Calculated properties

Compound  Case  Theory  Remark  log10 of the reactive sticking probability at 300 °C, assuming no blocking by the layer
MoBr4(a) → MoBr3(a) + Br(a) on Si-terminated t-MoSi2(112) predosed to a coverage of 8.1 Cl atoms/nm²  1.24 nm² surface supercell  harmonic transition-state theory on RPBE//rev-vdW-DF2  the layer has a lower arrangement that the search missed; the saddle has no imaginary mode on a rigid slab; the surface itself rearranges; the layer rearranges into a higher form than its reference, and a lower one may exist; may include a further rebuilding of the surface; may be too fast, as any rise to the separated fragments isn't counted  -41.1
the reaction HCOOH* → CHOH* + O* on Ir(211) precovered with 1.6 (EtCp) per nm²  1.82 nm² cell  harmonic transition-state theory on r2SCAN+rVV10//rev-vdW-DF2  the same calculation in rev-vdW-DF2 missed its lab check on clean surfaces' barriers; any barrier to entering the layer is left out  0.0